When NiMn2S4 (Fd-3m) is calculated with DFT (PBEsol), the electronic DOS in a window of about ±0.4 eV centered on the Fermi energy is 0.533 states/eV per atom, the DOS spin polarization near EF is -18.28 % and the largest local magnetic moment (spin contribution) is 2.420 μ_B. We ran DFT (PBE) on InLiO (P4/mmm, No. 123) and found that its electronic DOS in a window of about ±0.4 eV centered on the Fermi energy is 0.183 states/eV per atom.